{"compound": "[Ce(C₅HF₆O₂)(H₂O)₆]²⁺(aq)", "system": "square antiprismatic, doublet, ligand bound by 2 carbonyl O; ligand, in any protonation state: hexafluoroacetylacetonate", "method": "ωB97M-V/SMD//B3LYP-D4 with no outer waters", "WBO for the Ce–carbonyl O bond of the ligand": 0.38, "minimum Ce–water Wiberg bond order": 0.30, "maximum Ce–OH₂ Wiberg bond index": 0.32}